Relaxed structures from a DFT study of Pd on Si's site in SiGe (F-43m); an ordered alloy

They can include metastable forms, forms that only their symmetry keeps from distorting, and reference structures, such as a clean host or a free molecule. Many lattices were held, and may come from another functional. Learned potentials proposed many of the starting structures, and made any amorphous part.

A supercell with the defect (108 Ge, 1 Pd and 107 Si atoms, charge -2), relaxed in r2SCAN:
216
Lattice="-0.0001 0 -16.6403 16.6402 0 0.0001 0 -16.6402 0" pbc="T T T"
Ge 11.091 -16.638 -16.638
Ge 11.09 -5.553 -16.638
Ge 13.858 -2.771 -16.624
Ge 2.8 -2.654 -16.612
Ge 16.533 -0.151 -16.599
Ge 5.539 -0.011 -16.635
Si 1.336 -15.347 -15.294
Si 6.929 -15.257 -15.263
Si 4.132 -12.526 -15.281
Si 9.706 -12.474 -15.255
Si 15.254 -12.493 -15.258
Si 1.386 -9.707 -15.262
Si 6.92 -9.715 -15.259
Si 12.489 -9.702 -15.258
Si 4.158 -6.92 -15.256
Si 9.703 -6.942 -15.254
Si 15.276 -6.898 -15.274
Si 12.472 -4.165 -15.255
Si 1.441 -4.1 -15.265
Si 9.704 -1.387 -15.254
Si 12.477 -15.249 -15.25
Si 6.932 -4.164 -15.25
Si 4.216 -1.415 -15.197
Si 15.163 -1.386 -15.16
Ge 0.009 -13.898 -13.887
Ge 5.542 -13.872 -13.872
Ge 11.09 -13.863 -13.869
Ge 2.771 -11.111 -13.884
Ge 8.316 -11.092 -13.869
Ge 13.872 -11.097 -13.872
Ge 0.002 -8.31 -13.876
Ge 5.541 -8.319 -13.873
Ge 11.097 -8.323 -13.868
Ge 8.321 -5.551 -13.869
Ge 2.762 -5.54 -13.868
Ge 13.871 -5.545 -13.868
Ge 11.089 -2.776 -13.864
Ge 16.637 -2.777 -13.866
Ge 2.778 -0.011 -13.875
Ge 8.317 0 -13.866
Ge 13.806 -16.636 -13.802
Ge 5.593 -2.774 -13.821
Si 4.151 -15.257 -12.485
Si 9.704 -15.251 -12.483
Si 15.248 -15.252 -12.476
Si 1.379 -12.489 -12.492
Si 6.928 -12.481 -12.486
Si 12.481 -12.478 -12.483
Si 4.154 -9.715 -12.493
Si 9.706 -9.707 -12.482
Si 15.256 -9.702 -12.49
Si 1.394 -6.936 -12.48
Si 6.93 -6.936 -12.483
Si 12.484 -6.934 -12.482
Si 4.164 -4.164 -12.481
Si 9.705 -4.163 -12.48
Si 15.259 -4.161 -12.477
Si 1.385 -1.387 -12.481
Si 6.962 -1.39 -12.451
Si 12.442 -1.392 -12.444
Ge 11.076 -16.638 -11.078
Ge 2.773 -13.863 -11.096
Ge 8.317 -13.865 -11.097
Ge 13.869 -13.861 -11.091
Ge 0.001 -11.091 -11.099
Ge 5.544 -11.092 -11.098
Ge 11.095 -11.094 -11.094
Ge 2.771 -8.328 -11.097
Ge 8.32 -8.319 -11.094
Ge 13.87 -8.323 -11.095
Ge 0 -5.554 -11.092
Ge 5.545 -5.551 -11.092
Ge 11.098 -5.548 -11.093
Ge 2.774 -2.777 -11.096
Ge 8.334 -2.775 -11.079
Ge 13.867 -2.776 -11.09
Ge 0.001 0.001 -11.093
Ge 5.548 0 -11.097
Si 6.931 -15.251 -9.71
Si 12.479 -15.251 -9.709
Si 1.386 -15.249 -9.708
Si 4.158 -12.474 -9.708
Si 9.706 -12.48 -9.708
Si 15.254 -12.472 -9.708
Si 1.389 -9.705 -9.706
Si 6.932 -9.707 -9.708
Si 12.482 -9.706 -9.706
Si 4.159 -6.942 -9.71
Si 9.707 -6.932 -9.706
Si 15.255 -6.939 -9.703
Si 1.387 -4.163 -9.708
Si 6.934 -4.163 -9.709
Si 12.482 -4.161 -9.703
Si 4.16 -1.387 -9.71
Si 9.71 -1.389 -9.704
Si 15.254 -1.386 -9.706
Ge 2.776 -16.638 -8.322
Ge 8.336 -16.638 -8.337
Ge 13.866 -16.637 -8.323
Ge 0 -13.859 -8.322
Ge 5.545 -13.863 -8.323
Ge 11.096 -13.864 -8.317
Ge 2.771 -11.088 -8.319
Ge 8.32 -11.094 -8.319
Ge 13.87 -11.088 -8.315
Ge 0.003 -8.32 -8.31
Ge 5.545 -8.323 -8.316
Ge 11.096 -8.319 -8.317
Ge 2.775 -5.553 -8.323
Ge 8.32 -5.548 -8.316
Ge 13.871 -5.549 -8.318
Ge 0.004 -2.774 -8.32
Ge 5.549 -2.776 -8.325
Ge 11.088 -2.772 -8.326
Si 6.97 -1.392 -6.971
Si 12.457 -1.381 -6.956
Si 9.705 -15.25 -6.935
Si 4.164 -15.249 -6.936
Si 15.256 -15.249 -6.94
Si 1.393 -12.476 -6.936
Si 6.93 -12.478 -6.933
Si 12.483 -12.477 -6.93
Si 4.156 -9.702 -6.925
Si 9.707 -9.706 -6.932
Si 15.259 -9.708 -6.919
Si 1.384 -6.918 -6.919
Si 6.931 -6.934 -6.93
Si 12.484 -6.933 -6.929
Si 4.159 -4.164 -6.941
Si 9.71 -4.161 -6.932
Si 15.252 -4.157 -6.931
Si 1.388 -1.384 -6.935
Ge 5.612 -16.636 -5.608
Ge 16.634 -16.635 -5.554
Ge 2.789 -2.77 -5.555
Ge 13.826 -2.769 -5.587
Ge 11.09 -16.637 -5.548
Ge 2.763 -13.871 -5.548
Ge 8.323 -13.861 -5.545
Ge 13.87 -13.868 -5.543
Ge 0.002 -11.106 -5.533
Ge 5.542 -11.097 -5.542
Ge 11.099 -11.088 -5.543
Ge 2.774 -8.309 -5.532
Ge 8.318 -8.323 -5.543
Ge 13.878 -8.309 -5.536
Ge 0.019 -5.505 -5.517
Ge 5.545 -5.545 -5.543
Ge 11.095 -5.549 -5.543
Ge 8.324 -2.776 -5.547
Si 4.253 -1.384 -4.25
Si 1.432 -15.31 -4.158
Si 6.938 -15.251 -4.166
Si 12.473 -15.249 -4.158
Si 4.156 -12.493 -4.16
Si 9.706 -12.471 -4.16
Si 1.386 -9.706 -4.152
Si 6.923 -9.701 -4.158
Si 12.494 -9.708 -4.154
Si 9.71 -6.938 -4.158
Si 6.936 -4.161 -4.154
Si 12.482 -4.157 -4.161
Si 9.707 -1.386 -4.16
Si 15.193 -1.374 -4.22
Si 15.278 -12.519 -4.136
Si 4.139 -6.897 -4.137
Si 15.264 -6.908 -4.149
Si 1.364 -4.06 -4.114
Ge 2.815 -0.149 -2.88
Ge 13.859 -16.635 -2.779
Ge 0.018 -13.946 -2.755
Ge 5.528 -13.895 -2.765
Ge 11.091 -13.859 -2.773
Ge 2.769 -11.106 -2.769
Ge 8.315 -11.09 -2.773
Ge 13.881 -11.106 -2.771
Ge 0.007 -8.308 -2.766
Ge 5.537 -8.31 -2.771
Ge 11.103 -8.32 -2.77
Ge 8.321 -5.554 -2.773
Ge 13.895 -5.506 -2.754
Ge 5.547 -2.776 -2.777
Ge 11.093 -2.775 -2.77
Ge 16.627 -2.571 -2.785
Ge 8.321 0.001 -2.772
Ge 2.766 -5.474 -2.75
Si 4.121 -15.345 -1.438
Si 9.706 -15.249 -1.387
Si 1.384 -12.515 -1.389
Si 6.923 -12.488 -1.394
Si 12.478 -12.476 -1.38
Si 4.152 -9.707 -1.387
Si 9.708 -9.705 -1.384
Si 15.261 -9.706 -1.387
Si 1.388 -6.897 -1.386
Si 6.933 -6.936 -1.379
Si 12.494 -6.919 -1.389
Si 9.705 -4.163 -1.386
Si 15.298 -4.062 -1.409
Si 6.932 -1.387 -1.388
Si 12.479 -1.385 -1.385
Pd 1.409 -1.304 -1.365
Si 15.256 -15.311 -1.342
Si 4.147 -4.098 -1.331
Ge 2.749 -13.951 -0.025
Ge 8.318 -13.863 0
Ge 13.866 -13.871 -0.011
Ge 0.005 -11.106 -0.004
Ge 5.53 -11.111 -0.002
Ge 11.095 -11.088 -0.002
Ge 2.769 -8.309 -0.004
Ge 8.316 -8.328 -0.002
Ge 13.881 -8.309 0.001
Ge 0.023 -5.475 -0.007
Ge 5.545 -5.539 -0.011
Ge 8.318 -2.777 0.001
